Calculated properties

GeSiN2O (Cm), (010) face, 6.0 Å thick | PET-OMat-S (machine-learned potential) | surface energy per unit area: 1.79 J/m^2
wurtzite BN, (11-20) face, 7.6 Å thick | DFT (PBEsol) | surface energy per unit area: 2.56 J/m^2
SnGe2SeTe2 (P3m1), (11-20) surface, 8.4 Å film | MACE-MPA-0 (machine-learned potential) | surface energy per unit area: 0.22 J/m^2
CuPt-ordered InGaAs2 (R3m), (11-20) surface, 10.6 Å film | PBEsol+D3 (remark: doubtful: it includes the strain energy of another functional's geometry) | surface energy per unit area: 0.71 J/m^2